{"formula": "C1 Ti1 V1", "sg": "I-4m2", "case": "(100) surface, 8.2 Å thick layer", "xc": "WC", "calculated VBM–CBM gap [eV]": 0.0}
{"formula": "La3 Zn2", "sg": "I4/mmm", "case": "(101) surface, 11.0 Å thick layer", "xc": "HISS", "calculated VBM–CBM gap [eV]": 0.0}
{"formula": "Pt1 Si1 Zr1", "sg": "P63mc", "xc": "HSE12s", "calculated VBM–CBM gap [eV]": 0.0}
{"formula": "Fr1 I3 Zn1", "sg": "Cmc21", "case": "(110) surface, 14.5 Å thick layer", "xc": "HSEsol", "calculated VBM–CBM gap [eV]": 4.1}
{"formula": "Nb5 Ta3", "sg": "P4/mmm", "case": "(110) surface, 4.6 Å thick layer", "xc": "r2SCAN+D3(BJ)-ATM", "calculated VBM–CBM gap [eV]": 0.0}
{"formula": "As1 La2 O8 V1", "sg": "I-4m2", "xc": "PBEsol+U", "calculated VBM–CBM gap [eV]": 3.6}
{"formula": "VMo", "sg": "Pmmn", "case": "(100) surface, 9.2 Å film", "xc": "r2SCAN+SOC", "calculated VBM–CBM gap [eV]": 0.0}
{"formula": "F6 K2 Na1 Sc1", "sg": "I4/m", "case": "(100) surface, 8.9 Å thick layer", "xc": "r2SCAN+D3(BJ)", "calculated VBM–CBM gap [eV]": 5.6}
{"formula": "Cd2 Ge1", "sg": "Fm-3m", "xc": "HSE06", "calculated VBM–CBM gap [eV]": 0.0}
{"formula": "Pb2 Sn2 Te5 Zn1", "sg": "Cm", "xc": "HSE06", "remark": "doubtful: a reported test of magnetic order or of stability may not show what is said of it", "calculated VBM–CBM gap [eV]": 0.8}
{"formula": "Au2 Zn3", "sg": "P-3m1", "case": "(11-20) surface, 8.6 Å thick layer", "xc": "GAM", "calculated VBM–CBM gap [eV]": 0.0}
{"formula": "Cl2 H4 Mn1 O1 S1", "sg": "C2", "xc": "HSE06", "calculated VBM–CBM gap [eV]": 4.6}
{"formula": "Se1 Ti1", "sg": "Cmme", "xc": "LDA", "calculated VBM–CBM gap [eV]": 0.0}
{"formula": "Co2 Ga2 Y1", "sg": "P4/nmm", "xc": "PBEsol", "calculated VBM–CBM gap [eV]": 0.0}
{"formula": "O2 W1", "sg": "Fm-3m", "xc": "rVV10", "calculated VBM–CBM gap [eV]": 0.0}
{"formula": "Ba8 Ga2 Zn1", "sg": "C2/m", "case": "(110) surface, 16.4 Å thick layer", "xc": "HSE06", "calculated VBM–CBM gap [eV]": 0.0}
{"formula": "Ir1 La1 P1 Rh1 Sn1", "sg": "P4/nmm", "case": "(100) surface, 6.2 Å thick layer", "xc": "PBEsol", "calculated VBM–CBM gap [eV]": 0.0}
{"formula": "Ba1 Cl4 Sr1", "sg": "R-3m", "case": "(11-20) surface, 5.0 Å thick layer", "xc": "HSE06", "calculated VBM–CBM gap [eV]": 6.1}
{"formula": "Au1 La3 S6", "sg": "P-1", "case": "(110) surface, 10.7 Å thick layer", "xc": "HSE06", "calculated VBM–CBM gap [eV]": 1.6}
{"formula": "CsAlSe2", "sg": "C2/c", "case": "(001) surface, 11.1 Å film", "xc": "MVS", "calculated VBM–CBM gap [eV]": 3.7}
{"formula": "La3BiSe2", "sg": "P-3m1", "xc": "r2SCAN+D3(BJ)-ATM", "calculated VBM–CBM gap [eV]": 0.0}
{"formula": "Ga1 La2 Pt1", "sg": "P21/m", "case": "(100) surface, 17.1 Å thick layer", "xc": "HSE06", "calculated VBM–CBM gap [eV]": 0.0}
{"formula": "Hf2 Se6 V1", "sg": "R-3", "xc": "LDA", "calculated VBM–CBM gap [eV]": 0.0}
{"formula": "Cu2 Mg1 Sr1 Zn2", "sg": "P-3m1", "xc": "HSE06", "calculated VBM–CBM gap [eV]": 0.0}